{"formula": "cubic Y2O3", "sg": "Ia-3, No. 206", "case": "Bi atom occupying an Y lattice site (Bi_Y), yttrium site having 6 oxygen neighbours, mean distance 2.28 Å, excess of spin-up over spin-down worth 1 μB at charge -1 and 0 μB at charge -2, charge -2 relaxed to a metastable form", "xc": "r²SCAN", "remark": "one charge is never the lowest (negative U); such values missed their lab check", "relaxation energy (charge -1, from the geometry of charge -2) [eV]": 1.20, "Huang Rhys factor (charge -1, from the geometry of charge -2)": 72, "effective phonon energy (charge -1, along the -1/-2 configuration coordinate) [meV]": 13, "relaxation energy (charge -2, from the geometry of charge -1) [eV]": 1.20, "Huang Rhys factor (charge -2, from the geometry of charge -1)": 64, "effective phonon energy (charge -2, along the -1/-2 configuration coordinate) [meV]": 15}
{"formula": "m-HfO2", "case": "Si-Nb pair (Si_Hf–Nb_Hf), M_tot = 2 μ_B at q = -1, M_tot = 1 μ_B at q = -2, metastable state at q = -2", "xc": "HSE", "remark": "from an extrapolated curve; such values missed their lab check", "relaxation energy (charge -2, from the geometry of charge -1) [eV]": 0.72, "Huang Rhys factor (charge -2, from the geometry of charge -1)": 20}
{"formula": "sapphire (Al2O3)", "case": "H-Si pair (H_i–Si_Al), N↑ − N↓ equivalent to 0 μB at q = +2 and 1 μB at q = +1", "xc": "r²SCAN", "remark": "it has rearranged away from the named sites; one charge is never the lowest (negative U); the pair isn't bound at some charges; such values missed their lab check", "relaxation energy (charge +2, from the geometry of charge +1) [eV]": 4.00}
{"formula": "zircon-type HfSiO4", "case": "Ge atom occupying a Hf lattice site (Ge_Hf), N↑ − N↓ equivalent to 1 μB at q = -1 and 0 μB at q = -2", "xc": "DD-r2SCAN", "remark": "one charge is never the lowest (negative U); such values missed their lab check", "relaxation energy (charge -1, from the geometry of charge -2) [eV]": 1.47, "Huang Rhys factor (charge -1, from the geometry of charge -2)": 37, "effective phonon energy (charge -1, along the -1/-2 configuration coordinate) [meV]": 34, "relaxation energy (charge -2, from the geometry of charge -1) [eV]": 1.70, "Huang Rhys factor (charge -2, from the geometry of charge -1)": 58, "effective phonon energy (charge -2, along the -1/-2 configuration coordinate) [meV]": 25}
{"formula": "monoclinic ZrO2", "sg": "P2_1/c, No. 14", "case": "O interstitial (O_i), N↑ − N↓ equivalent to 0 μB at q = 0 and 1 μB at q = -1", "xc": "HSE", "remark": "a lower electronic state was found; one charge is never the lowest (negative U); such values missed their lab check", "relaxation energy (charge 0, from the geometry of charge -1) [eV]": 2.93}
{"formula": "alpha-quartz SiO2", "case": "H-N pair (H_i–N_O), M_tot = 1 μ_B at q = -1, M_tot = 0 μ_B at q = -2, metastable state at q = -2", "xc": "HISS", "remark": "one charge is never the lowest (negative U); the pair isn't bound at some charges; from an extrapolated curve; such values missed their lab check", "relaxation energy (charge -2, from the geometry of charge -1) [eV]": 4.32}
{"formula": "zinc-blende GaAs", "sg": "F-43m", "case": "O on As's site, net spin 1 μB at charge 0 and 0 μB at charge -1", "xc": "r²SCAN", "remark": "one charge is never the lowest (negative U); from an extrapolated curve; such values missed their lab check", "relaxation energy (charge 0, from the geometry of charge -1) [eV]": 0.83}
{"formula": "beta-Ga2O3", "case": "Ta atom occupying a Ga lattice site (Ta_Ga), 6-fold O-coordinated Ga site, mean distance 2.00 Å, total magnetic moment 0 μB for q = +2 and 1 μB for q = +1", "xc": "HSE", "remark": "from an extrapolated curve; such values missed their lab check", "relaxation energy (charge +1, from the geometry of charge +2) [eV]": 1.02, "Huang Rhys factor (charge +1, from the geometry of charge +2)": 20}
{"formula": "beta-Si3N4", "case": "Ge-C pair (Ge_Si–C_Si), M_tot = 0 μ_B at q = -2, M_tot = 1 μ_B at q = -3, metastable state at q = -2", "xc": "HISS", "remark": "one charge is never the lowest (negative U); from an extrapolated curve; such values missed their lab check", "relaxation energy (charge -3, from the geometry of charge -2) [eV]": 3.52}
{"formula": "c-boron nitride", "case": "substitutional zinc on the boron site, net spin 2 μB at charge +1 and 1 μB at charge 0", "xc": "HSE", "remark": "such values missed their lab check", "relaxation energy (charge +1, from the geometry of charge 0) [eV]": 0.30, "Huang Rhys factor (charge +1, from the geometry of charge 0)": 3.1, "effective phonon energy (charge +1, along the +1/0 configuration coordinate) [meV]": 72, "relaxation energy (charge 0, from the geometry of charge +1) [eV]": 0.34, "Huang Rhys factor (charge 0, from the geometry of charge +1)": 3.3, "effective phonon energy (charge 0, along the +1/0 configuration coordinate) [meV]": 82}
{"formula": "Si", "case": "Ga-Ga pair (Ga_Si–Ga_Si), N↑ − N↓ equivalent to 1 μB at q = -1 and 0 μB at q = -2", "xc": "HISS", "remark": "the pair isn't bound at some charges; such values missed their lab check", "relaxation energy (charge -1, from the geometry of charge -2) [eV]": 0.24, "Huang Rhys factor (charge -1, from the geometry of charge -2)": 10, "effective phonon energy (charge -1, along the -1/-2 configuration coordinate) [meV]": 24, "relaxation energy (charge -2, from the geometry of charge -1) [eV]": 0.27, "Huang Rhys factor (charge -2, from the geometry of charge -1)": 9.1, "effective phonon energy (charge -2, along the -1/-2 configuration coordinate) [meV]": 30}
{"formula": "wurtzite ZnO", "sg": "P63mc", "case": "Mg on Zn's site next to a vacancy of O, net spin 1 μB at charge +1 and 0 μB at charge 0", "xc": "r²SCAN", "remark": "one charge is never the lowest (negative U); the pair isn't bound at some charges; from an extrapolated curve; such values missed their lab check", "relaxation energy (charge +1, from the geometry of charge 0) [eV]": 0.86, "Huang Rhys factor (charge +1, from the geometry of charge 0)": 53}
{"formula": "Al1 N1", "case": "vacancy-Sc pair (V_Al–Sc_Al), M_tot = 1 μ_B at q = -2, M_tot = 0 μ_B at q = -3, metastable state at q = -2", "xc": "r²SCAN", "remark": "such values missed their lab check", "relaxation energy (charge -2, from the geometry of charge -3) [eV]": 0.52, "Huang Rhys factor (charge -2, from the geometry of charge -3)": 9.8, "effective phonon energy (charge -2, along the -2/-3 configuration coordinate) [meV]": 41, "relaxation energy (charge -3, from the geometry of charge -2) [eV]": 0.72, "Huang Rhys factor (charge -3, from the geometry of charge -2)": 13, "effective phonon energy (charge -3, along the -2/-3 configuration coordinate) [meV]": 46}
{"formula": "4H-SiC", "case": "F-C pair (F_C–C_Si), occupying the hexagonal Si and quasi-cubic (k) C sites, and after gaining an electron the hexagonal C and hexagonal Si sites, net magnetization 1 μB in charge state -2 and 0 μB in charge state -3, metastable in charge state -3", "xc": "r²SCAN", "remark": "one charge is never the lowest (negative U); one charge would lose its carrier to a band; such values missed their lab check", "relaxation energy (charge -2, from the geometry of charge -3) [eV]": 0.32, "Huang Rhys factor (charge -2, from the geometry of charge -3)": 7.0, "effective phonon energy (charge -2, along the -2/-3 configuration coordinate) [meV]": 38, "relaxation energy (charge -3, from the geometry of charge -2) [eV]": 0.41, "Huang Rhys factor (charge -3, from the geometry of charge -2)": 9.3, "effective phonon energy (charge -3, along the -2/-3 configuration coordinate) [meV]": 37}
{"formula": "fluorite CaF2", "case": "Ca monovacancy (V_Ca), N↑ − N↓ equivalent to 1 μB at q = +1 and 0 μB at q = 0", "xc": "DD-r2SCAN", "remark": "such values missed their lab check", "relaxation energy (charge +1, from the geometry of charge 0) [eV]": 2.58, "relaxation energy (charge 0, from the geometry of charge +1) [eV]": 4.01}
{"formula": "tetragonal SrTiO3", "sg": "I4/mcm", "case": "Cr on Ti's site, net spin 0 μB at charge +2 and 1 μB at charge +1", "xc": "HISS", "remark": "the same atoms are lower as another defect; depends on the cell's size; may include a distortion of the host itself; such values missed their lab check", "relaxation energy (charge +2, from the geometry of charge +1) [eV]": 1.07, "Huang Rhys factor (charge +2, from the geometry of charge +1)": 22, "effective phonon energy (charge +2, along the +2/+1 configuration coordinate) [meV]": 40, "relaxation energy (charge +1, from the geometry of charge +2) [eV]": 1.10, "Huang Rhys factor (charge +1, from the geometry of charge +2)": 25, "effective phonon energy (charge +1, along the +2/+1 configuration coordinate) [meV]": 36}
{"formula": "rutile TiO2", "sg": "P4_2/mnm, No. 136", "case": "Re atom occupying a Ti lattice site (Re_Ti), N↑ − N↓ equivalent to 3 μB at q = 0 and 4 μB at q = -1", "xc": "HSE", "remark": "the spin is unsure; depends on the cell's size; from an extrapolated curve; such values missed their lab check", "relaxation energy (charge -1, from the geometry of charge 0) [eV]": 0.76, "Huang Rhys factor (charge -1, from the geometry of charge 0)": 16}
{"formula": "Te1 Zn1", "case": "Sb atom occupying a Zn lattice site (Sb_Zn), N↑ − N↓ equivalent to 1 μB at q = +2 and 0 μB at q = +1", "xc": "HSE", "remark": "such values missed their lab check", "relaxation energy (charge +2, from the geometry of charge +1) [eV]": 0.17, "Huang Rhys factor (charge +2, from the geometry of charge +1)": 11, "effective phonon energy (charge +2, along the +2/+1 configuration coordinate) [meV]": 14, "relaxation energy (charge +1, from the geometry of charge +2) [eV]": 0.20, "Huang Rhys factor (charge +1, from the geometry of charge +2)": 12, "effective phonon energy (charge +1, along the +2/+1 configuration coordinate) [meV]": 15}
{"formula": "bixbyite In2O3", "sg": "Ia-3", "case": "vacancy of In next to interstitial F, on the In site with 6 O neighbours at a mean 2.19 Å, net spin 2 μB at charge 0 and 1 μB at charge -1", "xc": "r²SCAN", "remark": "the same atoms are lower as another defect; one charge is never the lowest (negative U); such values missed their lab check", "relaxation energy (charge 0, from the geometry of charge -1) [eV]": 0.94, "Huang Rhys factor (charge 0, from the geometry of charge -1)": 33, "effective phonon energy (charge 0, along the 0/-1 configuration coordinate) [meV]": 24, "effective phonon energy (charge -1, along the 0/-1 configuration coordinate) [meV]": 28}
{"formula": "2H-WSe2", "case": "P atom occupying a Se lattice site (P_Se), N↑ − N↓ equivalent to 1 μB at q = 0 and 0 μB at q = -1", "xc": "HISS", "remark": "from an extrapolated curve; such values missed their lab check", "relaxation energy (charge 0, from the geometry of charge -1) [eV]": 0.03, "Huang Rhys factor (charge 0, from the geometry of charge -1)": 1.7}
{"formula": "ordered Hf0.5Zr0.5O2", "sg": "Pc, No. 7", "case": "zirconium–oxygen divacancy (V_Zr–V_O), 1Hf+2Zr-coordinated O site (mean 2.11 Å), net spin polarization 0 μB in the -2 charge state and 1 μB in the -3 charge state", "xc": "HSE", "remark": "such values missed their lab check", "relaxation energy (charge -2, from the geometry of charge -3) [eV]": 1.19, "Huang Rhys factor (charge -2, from the geometry of charge -3)": 35, "effective phonon energy (charge -2, along the -2/-3 configuration coordinate) [meV]": 29, "relaxation energy (charge -3, from the geometry of charge -2) [eV]": 1.05, "Huang Rhys factor (charge -3, from the geometry of charge -2)": 30, "effective phonon energy (charge -3, along the -2/-3 configuration coordinate) [meV]": 28}
{"formula": "wurtzite BeO", "sg": "P6_3mc, No. 186", "case": "F atom occupying an O lattice site (F_O), N↑ − N↓ equivalent to 1 μB at q = 0 and 0 μB at q = -1", "xc": "DD-r2SCAN", "remark": "one charge is never the lowest (negative U); such values missed their lab check", "relaxation energy (charge 0, from the geometry of charge -1) [eV]": 2.57, "Huang Rhys factor (charge 0, from the geometry of charge -1)": 44, "effective phonon energy (charge 0, along the 0/-1 configuration coordinate) [meV]": 53, "relaxation energy (charge -1, from the geometry of charge 0) [eV]": 2.35, "Huang Rhys factor (charge -1, from the geometry of charge 0)": 35, "effective phonon energy (charge -1, along the 0/-1 configuration coordinate) [meV]": 61}
{"formula": "wurtzite GaN", "sg": "P63mc", "case": "interstitial Ta, net spin 0 μB at charge +3 and 1 μB at charge +2", "xc": "r²SCAN", "remark": "the same atoms are lower as another defect; such values missed their lab check", "relaxation energy (charge +3, from the geometry of charge +2) [eV]": 0.61, "Huang Rhys factor (charge +3, from the geometry of charge +2)": 24, "effective phonon energy (charge +3, along the +3/+2 configuration coordinate) [meV]": 21, "effective phonon energy (charge +2, along the +3/+2 configuration coordinate) [meV]": 16, "emission width at 0 K (hole capture at charge +2) [eV]": 0.33}
{"formula": "cubic C", "sg": "Fd-3m, No. 227", "case": "O on a lattice site (O_C), N↑ − N↓ equivalent to 0 μB at q = 0 and 1 μB at q = -1", "xc": "r²SCAN", "remark": "the spin is unsure; may be a broken-symmetry spin state; such values missed their lab check", "relaxation energy (charge 0, from the geometry of charge -1) [eV]": 0.11, "Huang Rhys factor (charge 0, from the geometry of charge -1)": 1.5, "effective phonon energy (charge 0, along the 0/-1 configuration coordinate) [meV]": 74, "relaxation energy (charge -1, from the geometry of charge 0) [eV]": 0.09, "Huang Rhys factor (charge -1, from the geometry of charge 0)": 1.3, "effective phonon energy (charge -1, along the 0/-1 configuration coordinate) [meV]": 67}
{"formula": "cubic Cu2 O1", "sg": "Pn-3m, No. 224", "case": "Cl atom occupying an O lattice site (Cl_O), N↑ − N↓ equivalent to 0 μB at q = +1 and 1 μB at q = 0", "xc": "r²SCAN", "remark": "it has rearranged away from the named sites; one charge is never the lowest (negative U); one charge would lose its carrier to a band; from an extrapolated curve; such values missed their lab check", "relaxation energy (charge 0, from the geometry of charge +1) [eV]": 1.42}
{"formula": "Ga1 P1", "case": "As atom occupying a Ga lattice site (As_Ga), N↑ − N↓ equivalent to 0 μB at q = 0 and 1 μB at q = -1", "xc": "HISS", "remark": "from an extrapolated curve; such values missed their lab check", "relaxation energy (charge -1, from the geometry of charge 0) [eV]": 0.47, "Huang Rhys factor (charge -1, from the geometry of charge 0)": 40}
{"formula": "In1 P1", "case": "Rh atom occupying an In lattice site (Rh_In), N↑ − N↓ equivalent to 0 μB at q = +2 and 1 μB at q = +1", "xc": "DD-r2SCAN", "remark": "such values missed their lab check", "relaxation energy (charge +2, from the geometry of charge +1) [eV]": 0.17, "Huang Rhys factor (charge +2, from the geometry of charge +1)": 10, "effective phonon energy (charge +2, along the +2/+1 configuration coordinate) [meV]": 14, "relaxation energy (charge +1, from the geometry of charge +2) [eV]": 0.18, "Huang Rhys factor (charge +1, from the geometry of charge +2)": 11, "effective phonon energy (charge +1, along the +2/+1 configuration coordinate) [meV]": 15}
{"formula": "Mg1 O1", "case": "Nb atom occupying a Mg lattice site (Nb_Mg), N↑ − N↓ equivalent to 2 μB at q = +1 and 3 μB at q = 0", "xc": "HISS", "remark": "such values missed their lab check", "relaxation energy (charge +1, from the geometry of charge 0) [eV]": 1.29, "Huang Rhys factor (charge +1, from the geometry of charge 0)": 16, "effective phonon energy (charge +1, along the +1/0 configuration coordinate) [meV]": 81, "relaxation energy (charge 0, from the geometry of charge +1) [eV]": 1.32, "Huang Rhys factor (charge 0, from the geometry of charge +1)": 16, "effective phonon energy (charge 0, along the +1/0 configuration coordinate) [meV]": 79}
{"formula": "rutile GeO2", "case": "N atom occupying an O lattice site (N_O), M_tot = 0 μ_B at q = +5, M_tot = 1 μ_B at q = +4, metastable state at q = +4", "xc": "HISS", "remark": "it has rearranged away from the named sites; the same atoms are lower as another defect; an unsure charge correction; from an extrapolated curve; such values missed their lab check", "relaxation energy (charge +4, from the geometry of charge +5) [eV]": 1.60, "Huang Rhys factor (charge +4, from the geometry of charge +5)": 33}
{"formula": "hexagonal La2O3", "case": "Si atom occupying a La lattice site (Si_La), N↑ − N↓ equivalent to 0 μB at q = +1 and 1 μB at q = 0", "xc": "r²SCAN", "remark": "one charge is never the lowest (negative U); depends on the cell's size; from an extrapolated curve; such values missed their lab check", "relaxation energy (charge 0, from the geometry of charge +1) [eV]": 0.81, "Huang Rhys factor (charge 0, from the geometry of charge +1)": 26}
{"formula": "InGaZnO4", "sg": "P2/m", "case": "W on In's site next to interstitial F, with its cations ordered, on the In site with 6 O neighbours at a mean 2.19 Å, net spin 0 μB at charge +2 and 1 μB at charge +1, in a metastable form at charge +1", "xc": "r²SCAN", "remark": "such values missed their lab check", "relaxation energy (charge +2, from the geometry of charge +1) [eV]": 0.93, "Huang Rhys factor (charge +2, from the geometry of charge +1)": 25, "effective phonon energy (charge +2, along the +2/+1 configuration coordinate) [meV]": 31, "effective phonon energy (charge +1, along the +2/+1 configuration coordinate) [meV]": 29, "emission width at 0 K (hole capture at charge +1) [eV]": 0.45}
{"formula": "rutile SnO2", "case": "In atom occupying a Sn lattice site (In_Sn), N↑ − N↓ equivalent to 2 μB at q = +1 and 1 μB at q = 0", "xc": "HSE", "remark": "from an extrapolated curve; such values missed their lab check", "relaxation energy (charge +1, from the geometry of charge 0) [eV]": 1.12, "Huang Rhys factor (charge +1, from the geometry of charge 0)": 38}